- Ge(100)-p(2×2) (clean, buckled dimers), surface Ge atom (bonded to 2 Ge, and to O of the adsorbate; 0.8 Å below the adsorbate-free surface's top heavy atom) beside adsorbed atomic O, coverage 0.78 per nm²: HSE06 ΔSCF on r2SCAN+rVV10 geometries (remark: a 3p hole stands in for the 3d one; a bond of the surface opens; less sure, as electrons probably drifted into a level that the hole pulls down) core-level Ge 3d5/2 binding energy (from the vacuum level of the adsorbate-free surface, calibrated to one measured line) 34.63 eV, core-level Ge 3d5/2 binding-energy shift (relative to the substrate's own line) 0.80 eV